Q: What does r2SCAN+rVV10 give for Si_2O≡Si dangling bond near the Si(001)/HfO2 interface (0.4 Å into the Si from interface 1, the upper (001) face of Si against HfO2, total charge 0, reaction: Si-H + NH3 → Si-NH2 + H2) (remark: one path at one site in one model; not checked against measurements)?
A: The initial-state energy E_IS referenced to the isolated neutral passivated dangling bond and NH3(g) is -0.11 eV and the transition-state energy E_TS referenced to the isolated neutral passivated dangling bond and NH3(g) is 1.37 eV.

Task: estimate the hybrid DFT (HSE06) result for a C DB with three Si nearest neighbours near the interface of SiO2/4H-SiC, polar faces (0.8 Å into the 4H-SiC from interface 2, the C face, (000-1), of 4H-SiC against SiO2, total charge 0, reaction: C-H + NH3 → C-NH2 + H2) (remark: one path at one site in one model; an end point may not be fully relaxed; not checked against measurements).
Answer: initial-state energy E_IS referenced to the isolated neutral passivated dangling bond and NH3(g) 0.42 eV, transition-state energy E_TS referenced to the isolated neutral passivated dangling bond and NH3(g) 5.31 eV and relative energy of the final state (zero = neutral passivated site alone + NH3 gas) 2.11 eV

Q: What does hybrid DFT (HSE06) give for a Ga dangling bond (backed by three N) near the interface of SiO2 on the polar faces of Al0.25Ga0.75N (0.6 Å into the Al0.25Ga0.75N from interface 1, the metal face, (0001), of Al0.25Ga0.75N against SiO2, total charge 0, reaction: among the atoms of Ga-H + NH3, a step that breaks Ga-H, Ga-O and N-H and forms Al-N, Al-H, Ga-O and H-H) (remark: one path at one site in one model; the H2 is bound to the site; not checked against measurements)?
A: The initial-state energy E_IS referenced to the isolated neutral passivated dangling bond and NH3(g) is -1.58 eV and the relative energy of the final state (zero = neutral passivated site alone + NH3 gas) is -0.38 eV.